Simulation summary

amorphous SiO2 with 4.1 OH per nm², reaction [C4H9O3P]H* + MoOCl4 → [C4H9O3P]MoOCl3* + HCl at a full inhibitor layer of butylphosphonic acid (bound by BuPO3H2 + OH* → PC4H10O3* + H2O; 3.4 per nm²), 1.45 nm² cell | r2SCAN+rVV10 (remark: an unconfirmed saddle; one patch of a glass that a learned potential made; the slab has a lower form) | reacting H-Cl distance at the transition state: 1.40 Å | reacting Mo-O distance at the transition state: 2.20 Å | reacting O-H distance at the transition state: 1.47 Å | reacting Mo-Cl distance at the transition state: 2.58 Å
amorphous Al2O3 surface with an OH density of 7.2 nm⁻², reaction O-H* + MoCl5 → O-MoCl4* + HCl at a full inhibitor layer of CF3COOH (bound by CF3COOH + OH* → C2O2F3* + H2O; 3.6 per nm²), 1.11 nm² cell | r2SCAN+rVV10 (remark: one patch of a glass that a learned potential made; the slab has a lower form) | reacting H-Cl distance at the transition state: 1.47 Å | reacting Mo-O distance at the transition state: 2.01 Å | reacting O-H distance at the transition state: 1.36 Å | reacting Mo-Cl distance at the transition state: 2.69 Å